DFT results

LAK on r2SCAN geometries predicts that an O atom (bonded to 4 Zn; 3.93 Å from the defect) at interstitial H (charge +1; as a hydroxyl; nearest metals Zn at 2.5 Å, Zn at 2.7 Å, Zn at 2.8 Å, Ga at 2.8 Å and Ga at 3.1 Å) in amorphous gallium zinc oxide with an atomic Ga:Zn ratio of 1:2 (remark: such values missed their lab check; a learned potential made the glass; includes a lasting rearrangement of the glass) has a C_Q (e²qQ/h) of ¹⁷O of 3.04 MHz. LAK on r2SCAN geometries gives an O atom (bonded to 2 In and 2 Zn; 2.92 Å from the defect) at an O vacancy (charge 0; the missing O was bonded to 2 In and 2 Zn; nearest metals Zn at 1.6 Å, In at 1.7 Å, In at 2.4 Å, Zn at 2.4 Å and Zn at 3.7 Å) in amorphous phase of In-Ga-Zn-O with 2:1:3 cation stoichiometry (remark: such values missed their lab check; a learned potential made the glass) a C_Q (e²qQ/h) of ¹⁷O of -3.12 MHz. LAK on r2SCAN geometries predicts that an O atom (bonded to 4 Zn; 3.04 Å from the defect) at interstitial H (charge -1; as a hydroxyl; nearest metals In at 2.3 Å, Zn at 2.4 Å, Zn at 2.5 Å, Zn at 2.5 Å and Zn at 2.6 Å) in amorphous indium zinc oxide with an atomic In:Zn ratio of 1:5 (remark: such values missed their lab check; a learned potential made the glass; metals trap two of the electrons, and in HSE06 such forms are almost never as stable as charge +1) has a C_Q (e²qQ/h) of ¹⁷O of -2.52 MHz. HSE06 on r2SCAN geometries predicts that an O atom (bonded to 2 In and 1 Ga; 2.84 Å from the defect) at interstitial H (charge -1; as H on metal; nearest metals In at 1.9 Å, In at 2.1 Å, In at 3.0 Å, Zn at 3.3 Å and Ga at 3.6 Å) in amorphous phase of In-Ga-Zn-O with 4:2:3 cation stoichiometry (remark: such values missed their lab check; a learned potential made the glass; usually not the lowest form at this charge) has a C_Q (e²qQ/h) of ¹⁷O of 6.32 MHz. LAK on r2SCAN geometries predicts that an O atom (bonded to 1 In, 1 Ga and 2 Zn; 3.96 Å from the defect) at interstitial H (charge -1; as H on metal; nearest metals Zn at 1.7 Å, In at 1.9 Å, Zn at 2.8 Å, Zn at 2.9 Å and Zn at 3.2 Å) in amorphous phase of In-Ga-Zn-O with 1:3:6 cation stoichiometry (remark: such values missed their lab check; a learned potential made the glass; usually not the lowest form at this charge) has a C_Q (e²qQ/h) of ¹⁷O of -1.57 MHz. LAK on r2SCAN geometries gives an O atom (bonded to 1 In and 3 Zn; 2.87 Å from the defect) at an O vacancy (charge 0; the missing O was bonded to 1 In and 3 Zn; nearest metals In at 1.7 Å, Zn at 1.7 Å, Zn at 1.7 Å, Zn at 2.6 Å and Zn at 3.3 Å) in amorphous indium zinc oxide with an atomic In:Zn ratio of 1:1 (remark: such values missed their lab check; a learned potential made the glass) a C_Q (e²qQ/h) of ¹⁷O of 2.38 MHz. LAK on r2SCAN geometries gives an O atom (bonded to 1 In, 1 Ga and 2 Zn; 2.72 Å from the defect) at an O vacancy holding one H (charge -1; as H on metal; the missing O was bonded to 1 In, 1 Ga and 1 Zn; nearest metals Ga at 1.8 Å, Zn at 2.0 Å, In at 2.5 Å, Zn at 3.0 Å and Zn at 3.3 Å) in amorphous phase of In-Ga-Zn-O with 2:1:2 cation stoichiometry (remark: such values missed their lab check; a learned potential made the glass; it may ionize in a larger cell; metals trap two of the electrons, and in HSE06 such forms are almost never as stable as charge +1; includes a lasting rearrangement of the glass) a C_Q (e²qQ/h) of ¹⁷O of -2.73 MHz. r2SCAN gives an O atom (bonded to 2 In and 2 Zn; 3.21 Å from the defect) (the lower in coupling of 2 such) at an O vacancy holding one H (charge +1; as H on metal; the missing O was bonded to 3 In and 1 Zn; nearest metals Zn at 1.8 Å, In at 2.2 Å, In at 2.3 Å, In at 2.5 Å and In at 3.6 Å) in amorphous phase of In-Ga-Zn-O with 5:1:3 cation stoichiometry (remark: such values missed their lab check; a learned potential made the glass) a C_Q (e²qQ/h) of ¹⁷O of 3.08 MHz and an electric field gradient asymmetry parameter of 0.79. HSE06 on r2SCAN geometries predicts that an O atom (bonded to 2 In and 2 Zn at 1.99 to 2.20 Å) in amorphous indium zinc oxide with an atomic In:Zn ratio of 1:3 (pristine structure from quench run 1) (remark: such values missed their lab check; a learned potential made the glass) has a C_Q (e²qQ/h) of ¹⁷O of 2.38 MHz. HSE06 on r2SCAN geometries predicts that an O atom (bonded to 2 In and 2 Zn; 2.43 Å from the defect) at an O vacancy (charge +2; the missing O was bonded to 2 In and 2 Zn; nearest metals In at 2.2 Å, Zn at 2.2 Å, Zn at 2.2 Å, In at 2.3 Å and Zn at 3.6 Å) in amorphous phase of In-Ga-Zn-O with 5:1:6 cation stoichiometry (remark: such values missed their lab check; a learned potential made the glass; includes a lasting rearrangement of the glass; the sign means little, as η is near 1) has a C_Q (e²qQ/h) of ¹⁷O of -2.67 MHz. r2SCAN predicts that an O atom (bonded to 3 In and 1 Zn at 1.99 to 2.20 Å) in amorphous phase of In-Ga-Zn-O with 3:1:2 cation stoichiometry (pristine structure from quench run 1) (remark: such values missed their lab check; a learned potential made the glass) has a C_Q (e²qQ/h) of ¹⁷O of -1.84 MHz and an electric field gradient asymmetry parameter of 0.54. r2SCAN gives an O atom (bonded to 4 In; 3.02 Å from the defect) (the lower in coupling of 2 such) at an O vacancy (charge +2; the missing O was bonded to 4 In; nearest metals In at 2.1 Å, In at 2.3 Å, In at 2.7 Å, In at 2.9 Å and In at 3.2 Å) in amorphous phase of In-Ga-Zn-O with 10:1:1 cation stoichiometry (remark: such values missed their lab check; a learned potential made the glass) a C_Q (e²qQ/h) of ¹⁷O of -2.52 MHz and an electric field gradient asymmetry parameter of 0.56. LAK on r2SCAN geometries gives an O atom (bonded to 1 In and 2 Ga; 2.95 Å from the defect) at an O vacancy holding two H (charge 0; as two H on metals; the missing O was bonded to 1 In and 3 Zn; nearest metals Zn at 1.9 Å, In at 2.0 Å, Zn at 2.1 Å, Zn at 2.9 Å and Zn at 3.1 Å) in a-InGaZnO<sub>4</sub> at a low density of 4.75 g/cm³ (remark: such values missed their lab check; a learned potential made the glass) a C_Q (e²qQ/h) of ¹⁷O of 5.74 MHz. HSE06 on r2SCAN geometries gives an O atom (bonded to 3 In and 1 Ga; 3.85 Å from the defect) at interstitial H (charge -1; as H on metal; nearest metals In at 1.8 Å, In at 2.2 Å, In at 2.5 Å, In at 3.0 Å and In at 3.2 Å) in amorphous In-Ga oxide (In:Ga = 2:1) (remark: such values missed their lab check; a learned potential made the glass; usually not the lowest form at this charge; includes a lasting rearrangement of the glass) a C_Q (e²qQ/h) of ¹⁷O of -1.20 MHz. r2SCAN gives an O atom (bonded to 1 In, 1 Ga and 1 Zn; 3.82 Å from the defect) at interstitial H (charge +1; as a hydroxyl; nearest metals Ga at 2.4 Å, Zn at 2.5 Å, Zn at 2.8 Å, Zn at 2.9 Å and Zn at 2.9 Å) in amorphous phase of In-Ga-Zn-O with 1:3:2 cation stoichiometry (remark: such values missed their lab check; a learned potential made the glass) a C_Q (e²qQ/h) of ¹⁷O of 5.38 MHz and an electric field gradient asymmetry parameter of 0.24. LAK on r2SCAN geometries gives an O atom (bonded to 3 In and 1 Ga; 3.87 Å from the defect) at interstitial H (charge -1; as H on metal; nearest metals In at 1.9 Å, In at 2.0 Å, In at 2.2 Å, Zn at 2.9 Å and Ga at 3.2 Å) in amorphous phase of In-Ga-Zn-O with 2:2:1 cation stoichiometry (remark: such values missed their lab check; a learned potential made the glass; usually not the lowest form at this charge) a C_Q (e²qQ/h) of ¹⁷O of -2.93 MHz. r2SCAN gives an O atom (bonded to 4 Ga at 1.89 to 2.18 Å) in amorphous gallium zinc oxide with an atomic Ga:Zn ratio of 2:1 (pristine structure from quench run 2) (remark: such values missed their lab check; a learned potential made the glass) a C_Q (e²qQ/h) of ¹⁷O of 3.41 MHz and an electric field gradient asymmetry parameter of 0.52. LAK on r2SCAN geometries gives an O atom (neighbours Ga at 1.92 Å (which has 5 O), Zn at 2.04 Å (4 O), Zn at 2.14 Å (4 O), In at 2.19 Å (6 O); 2.29 Å from the defect) at an O vacancy holding one H (charge +1; as H on metal; the missing O was bonded to 1 In, 1 Ga and 2 Zn; nearest metals Zn at 1.6 Å, In at 2.0 Å, Ga at 2.5 Å, Zn at 3.1 Å and Zn at 3.3 Å) in amorphous In-Ga-Zn oxide (In:Ga:Zn = 1:1:2) (remark: such values missed their lab check; a learned potential made the glass; includes a lasting rearrangement of the glass) a C_Q (e²qQ/h) of ¹⁷O of -1.81 MHz and an electric field gradient asymmetry parameter of 0.27. r2SCAN predicts that an O atom (bonded to 1 In and 2 Ga; 3.62 Å from the defect) at interstitial H (charge -1; as a hydroxyl; nearest metals In at 2.6 Å, In at 2.7 Å, Ga at 2.8 Å, In at 2.8 Å and In at 3.0 Å) in amorphous indium gallium oxide with an atomic In:Ga ratio of 1:1 (remark: such values missed their lab check; a learned potential made the glass; the structure isn't a minimum in HSE06; metals trap two of the electrons, and in HSE06 such forms are almost never as stable as charge +1; includes a lasting rearrangement of the glass) has a C_Q (e²qQ/h) of ¹⁷O of 5.27 MHz and an electric field gradient asymmetry parameter of 0.34. HSE06 on r2SCAN geometries predicts that an O atom (bonded to 2 In and 1 Ga; 2.58 Å from the defect) at an O vacancy (charge +2; the missing O was bonded to 4 In and 1 Ga; nearest metals Ga at 2.2 Å, In at 2.2 Å, In at 2.4 Å, In at 2.5 Å and In at 2.6 Å) in amorphous indium gallium oxide with an atomic In:Ga ratio of 3:1 (remark: such values missed their lab check; a learned potential made the glass; includes a lasting rearrangement of the glass) has a C_Q (e²qQ/h) of ¹⁷O of 4.93 MHz. r2SCAN predicts that an O atom (bonded to 3 Ga; 3.95 Å from the defect) (the lower in coupling of 2 such) at an O vacancy holding one H (charge +1; as H on metal; the missing O was bonded to 4 Ga; nearest metals Ga at 1.8 Å, Ga at 2.1 Å, Ga at 2.2 Å, Ga at 2.3 Å and Ga at 3.4 Å) in amorphous Ga2O3 (remark: such values missed their lab check; a learned potential made the glass) has a C_Q (e²qQ/h) of ¹⁷O of 6.00 MHz and an electric field gradient asymmetry parameter of 0.39. LAK on r2SCAN geometries gives an O atom (bonded to 1 In, 1 Ga and 1 Zn; 1.96 Å from the defect) at interstitial H (charge +1; as a hydroxyl; nearest metals In at 2.4 Å, In at 2.6 Å, In at 2.7 Å, Zn at 2.7 Å and In at 3.1 Å) in amorphous phase of In-Ga-Zn-O with 4:1:1 cation stoichiometry (remark: such values missed their lab check; a learned potential made the glass) a C_Q (e²qQ/h) of ¹⁷O of 4.21 MHz. r2SCAN predicts that an O atom (bonded to 1 In and 2 Ga; 3.49 Å from the defect) at an O vacancy (charge +2; the missing O was bonded to 1 In and 2 Ga; nearest metals In at 2.1 Å, Ga at 2.6 Å, Ga at 2.7 Å, Zn at 3.2 Å and In at 3.3 Å) in amorphous phase of In-Ga-Zn-O with 2:1:1 cation stoichiometry (remark: such values missed their lab check; a learned potential made the glass) has a C_Q (e²qQ/h) of ¹⁷O of 4.37 MHz and an electric field gradient asymmetry parameter of 0.20. r2SCAN gives an O atom (bonded to 1 In and 3 Zn; 3.72 Å from the defect) at an O vacancy (charge +2; the missing O was bonded to 3 In and 1 Zn; nearest metals In at 2.3 Å, Zn at 2.5 Å, In at 2.7 Å, In at 3.2 Å and In at 3.3 Å) in amorphous indium zinc oxide with an atomic In:Zn ratio of 1:2 (remark: such values missed their lab check; a learned potential made the glass; the sign means little, as η is near 1) a C_Q (e²qQ/h) of ¹⁷O of 2.32 MHz and an electric field gradient asymmetry parameter of 0.94.